DFT (LDA) predicts that In2GaAlP2As2 in P1 (remark: doubtful: it includes the strain energy of another functional's geometry) has an energy relative to the Pm order with 62% unlike pairs of 0.416 meV/atom.
DFT (LDA) predicts that In2Ga2P2SbAs in P1 (remark: doubtful: it includes the strain energy of another functional's geometry) has an energy relative to the Pm order with 62% unlike pairs of 9.640 meV/atom.
PET-OMat-S (machine-learned potential) predicts that InGaAl2P4 in Cm has an energy relative to the Pm order with 62% unlike pairs of 1.525 meV/atom.